diffusion of the Si vacancy along the coincidence interface of B20 CoSi(001) with Ta-terminated WC-type TaN(0001), coincidence-site match of 8:21 surface cells, θ = 0°, TaN strain -0.5%, -1.5% by r2SCAN meta-GGA (remark: this method missed its lab check; an idealized interface; the host has moments that may be an artifact; not relaxed in its magnetic state; r2SCAN probably overstates its magnetism; the interface was relaxed in a higher electronic state) → segregation energy from the same defect in bulk CoSi (negative if bound) -1.53 eV